crystal; symmetry; case; theory; remark; result
Cd6S5Te(1 0 0); C2; 18.9 Å film; HSE06@PBE; -; electron affinity 4.34 eV
Cu2SnS2Se(1 1 0); Cmc2_1; 17.3 Å film; optB86b-vdW; -; electron affinity 5.00 eV
Ta2WCN2; P3m1; neutral missing nitrogen atom (v_N) (next to 6 Ta), 24-atom cell, from the pure elements; r2SCAN+rVV10; -; defect formation energy 5.19 eV
Mg4SnSeS2Te2; Pm; -; hybrid DFT (HSE06); -; median of the energy distribution of optical transitions 4.636 eV
SrPt2SnAs(1 0 0); P2_1/m; 9.1 Å film; rMS-RPBEl; doubtful: it includes the strain energy of another functional's geometry; γ_surf 0.67 J/m2
Sc3Ni2Ga(1 1 0); P4/mmm; 9.0 Å film; DFT-PBEsol; -; γ_surf 1.41 J/m2
V3Cr2; I4/mmm; -; DFT (LDA); -; mean density of states in a window of roughly ±0.4 eV centred on EF 1.194 states/eV per atom
Ba2VN3; Cmce; phosphorus-on-nitrogen substitution (P_N) (site 2 of 3), 1 in 12; hybrid DFT (HSE06); -; "calculated largest energy gap near the Fermi level 2.106 eV; calculated energy gap between occupied and unoccupied states 2.106 eV"
Mg2Al2S2Se3; P-3m1; sheet, 2 layers; r2SCAN+rVV10; -; calculated energy gap 2.04 eV
HfPdGe; P6_3mc; -; DFT (LDA); -; mean density of states in a window of roughly ±0.4 eV centred on EF 0.262 states/eV per atom
HoPt2; Fd-3m; neutral Pt vacancy, 24-atom cell, Ho-rich; SevenNet-l3i5 (machine-learned potential); -; defect formation energy 0.17 eV
ordered Mg0.5Zn0.5S; Pna2_1; neutral missing sulfur atom (v_S) (site 2 of 2), 32-atom cell, from the pure elements; DFT (LDA); doubtful: it includes the strain energy of another functional's geometry; defect formation energy 4.46 eV